Relaxed structures from a DFT study of the gas-phase abstraction Al(CH3CH(CH3)O)(CH3)2 + Cl → Al(CH3C(CH3)O)(CH3)2 + HCl

They can include metastable forms and fragments. Learned potentials proposed many of the starting structures.

The reactants' complex (1 Al, 5 C, 1 Cl, 13 H and 1 O atoms, doublet), relaxed in ωB97X-D3(BJ):
21
pbc="F F F"
Al 0.396 1.35 -0.07
C 1.553 2.362 -1.255
H 0.949 2.823 -2.055
H 2.073 3.176 -0.725
H 2.306 1.718 -1.735
C 2.065 0.683 1.512
H 1.385 0.122 2.161
H 2.707 0.124 0.826
H 2.372 1.685 1.825
C -2.403 -0.829 -0.539
H -2.71 0.222 -0.424
H -2.335 -1.059 -1.615
H -3.184 -1.466 -0.093
C -1.053 -1.066 0.131
H -1.153 -0.805 1.204
C -0.599 -2.517 0.024
H 0.377 -2.654 0.513
H -1.326 -3.195 0.499
H -0.495 -2.802 -1.036
O -0.07 -0.235 -0.465
Cl -0.856 2.365 1.315
